When Pd on Ga's site in wurtzite GaN [P63mc] (charge -1, spin 1, about Cs symmetry, nucleus: Ga with 4 N at 1.91 to 1.95 Å, 3.19 Å from the atom with the most spin) is calculated with HSE (remark: the isotropic part lacks core polarization), the A_iso(⁶⁹Ga) is -10.5 MHz and the ⁶⁹Ga anisotropic hyperfine parameter b (A∥ = a + 2b) is 0.89 MHz.